DFT-r2SCAN predicts that the (113) surface plane of Pd6Pt3Ga (P21/m) has a WF of 5.23 eV. DFT-r2SCAN gives the (010) surface plane of Mg6PtAg5 (Cmmm) a WF of 4.16 eV. DFT-r2SCAN predicts that the (31-3) surface plane of Ag5Au5Zn2 (C2/m) has a WF of 4.72 eV. DFT-r2SCAN predicts that the (001) surface of MgIrGe (Pnma) has a WF of 3.81 eV. DFT-r2SCAN predicts that the (102) surface plane of Ti2NiAl3 (P4/mmm) (treated as non-magnetic) has a WF of 4.28 eV. DFT-r2SCAN gives the (100) surface plane of Zr5TaSi4 (P4/m) a WF of 3.55 eV. DFT-r2SCAN gives the (201) surface plane of Nb6PtCu (Pm-3) a WF of 4.10 eV. DFT-r2SCAN predicts that the (112) surface plane of Nd2Ni2Al (Immm) (treated as non-magnetic) has a WF of 3.27 eV.